Crystal; Space group; Method; Result
GaVTaC; P-3m1, trigonal; r2SCAN; calculated bandgap 0.00 eV
TiVCrFe; P4mm; r2SCAN; "average Bader volume per Ti atom 10.5 Å^3; average Bader volume per V atom 11.3 Å^3; average Bader volume per Cr atom 15.2 Å^3; average Bader volume per Fe atom 16.1 Å^3"
LaMg3Ir2; C2/m; r2SCAN; "ε′(633 nm) -2.9; imaginary dielectric function ε2(633 nm) 23"
Tl2CoCl4; P21/m; r2SCAN+U+rVV10; V/N 27.8 Å³ per atom